| Crystal | Space group | Method | Electronic permittivity | Ionic permittivity | Refractive index | Birefringence | Reflectance below the gap | Electronic polarisability [Å³ per formula unit] |
|---|---|---|---|---|---|---|---|---|
| Sr3AlHO4 | I4/mcm | r²SCAN | 3.46 | 12.8 | 1.86 | 0.007 | 0.090 | 13.6 |